compound, symmetry, case, theory, result
Bi2O2Te, I4/mmm, -, HSE06, "near-Fermi-level density of states (DOS, window half-width ≈ 0.4 eV) 0.023 states/eV per atom"
Ca2Au3Zn6, P31m, "neutral native Au interstitial (Au_i), supercell size: 33 atoms", r²SCAN, "near-Fermi-level density of states (DOS, window half-width ≈ 0.4 eV) 0.369 states/eV per atom"
NbFe2In, Fm-3m, "neutral In on the Fe site (In_Fe), supercell size: 32 atoms", LDA, "near-Fermi-level density of states (DOS, window half-width ≈ 0.4 eV) 0.689 states/eV per atom; spin polarization near E_F 7.00 %; net spin magnetic moment per cell 1.084 Bohr magnetons; highest spin magnetic moment among all atomic sites 0.690 Bohr magnetons"
NbTi2C3, P-3m1, "neutral Ti vacancy, 24-atom cell", HSE06, "near-Fermi-level density of states (DOS, window half-width ≈ 0.4 eV) 0.218 states/eV per atom"
SrZn3Ga, I4mm, "neutral Sr-site vacancy (V_Sr), supercell size: 25 atoms", vdW-DF2, "near-Fermi-level density of states (DOS, window half-width ≈ 0.4 eV) 0.445 states/eV per atom"
SbGaTe3, P-1, "neutral Te-site vacancy (V_Te) (site 1 of 3), supercell size: 30 atoms", rVV10, "near-Fermi-level density of states (DOS, window half-width ≈ 0.4 eV) 0.199 states/eV per atom"
Hf3InN2, P63/mmc, "Cd-for-In substitution (Cd_In), substituted fraction x = 1/6", v2-sregTM, "near-Fermi-level density of states (DOS, window half-width ≈ 0.4 eV) 0.460 states/eV per atom"
NbWSi3C5, P3m1, -, HSE06, "near-Fermi-level density of states (DOS, window half-width ≈ 0.4 eV) 0.222 states/eV per atom"
Sc3RuGa3Ge2, P31m, "Lu-for-Sc substitution (Lu_Sc), substituted fraction x = 1/9", HSE06, "near-Fermi-level density of states (DOS, window half-width ≈ 0.4 eV) 0.182 states/eV per atom"
Pt3Sn2, Cmcm, "neutral Sn-site vacancy (V_Sn) (8-fold site), supercell size: 30 atoms", optB88-vdW, "near-Fermi-level density of states (DOS, window half-width ≈ 0.4 eV) 0.406 states/eV per atom"
Ti5VC2N4, Cm, "Hf-for-Ti substitution (Hf_Ti) (site 4 of 5), substituted fraction x = 1/15", r²SCAN, "near-Fermi-level density of states (DOS, window half-width ≈ 0.4 eV) 0.364 states/eV per atom"
α-tungsten diphosphide, -, "Cd-for-W substitution (Cd_W), substituted fraction x = 1/12", r²SCAN+SOC, "near-Fermi-level density of states (DOS, window half-width ≈ 0.4 eV) 0.296 states/eV per atom"
B2 cobalt aluminide, Pm-3m, "Li-for-Co substitution (Li_Co), substituted fraction x = 1/16", SCAN, "near-Fermi-level density of states (DOS, window half-width ≈ 0.4 eV) 0.373 states/eV per atom"
MgAg5Ga6, C2/m, -, r²SCAN+D3(BJ)-ATM, "near-Fermi-level density of states (DOS, window half-width ≈ 0.4 eV) 0.304 states/eV per atom"
Mg3Zn2Sn, P4/mmm, "neutral Mg on the Sn site (Mg_Sn), supercell size: 54 atoms", BLYP, "near-Fermi-level density of states (DOS, window half-width ≈ 0.4 eV) 0.363 states/eV per atom"
La6ZrO12, R-3, "neutral native La interstitial (La_i), supercell size: 38 atoms", HSE06, "near-Fermi-level density of states (DOS, window half-width ≈ 0.4 eV) 0.626 states/eV per atom"
LaPdSn, P31m, -, PBEsol, "near-Fermi-level density of states (DOS, window half-width ≈ 0.4 eV) 0.401 states/eV per atom"
Ti3MoZn2, Cmmm, -, r²SCAN+SOC, "near-Fermi-level density of states (DOS, window half-width ≈ 0.4 eV) 0.826 states/eV per atom"
Ba8Cu3Au3Zn2, Fmm2, -, HSE06, "near-Fermi-level density of states (DOS, window half-width ≈ 0.4 eV) 0.626 states/eV per atom; excess enthalpy over a mechanical mixture of Pmm2 Ba4Au3Zn and Pmm2 Ba4Cu3Zn -5.518 meV/atom"
niobium gallium carbide MAX phase, P63/mmc, "Mg-for-Ga substitution (Mg_Ga), substituted fraction x = 1/8", r²SCAN, "near-Fermi-level density of states (DOS, window half-width ≈ 0.4 eV) 0.384 states/eV per atom"
IrIn3, P42/mnm, "Al-for-In substitution (Al_In) (8-fold site), substituted fraction x = 1/24", r²SCAN, "near-Fermi-level density of states (DOS, window half-width ≈ 0.4 eV) 0.266 states/eV per atom"
MoPd9Ag2, P4/mmm, -, vdW-DF3-opt1, "near-Fermi-level density of states (DOS, window half-width ≈ 0.4 eV) 1.006 states/eV per atom"
Ca2Zn3, Immm, -, r²SCAN, "near-Fermi-level density of states (DOS, window half-width ≈ 0.4 eV) 0.522 states/eV per atom"
MgAuCu2, I4/mmm, "Pd-for-Au substitution (Pd_Au), dopant: Pd, 20%", LDA, "near-Fermi-level density of states (DOS, window half-width ≈ 0.4 eV) 0.304 states/eV per atom"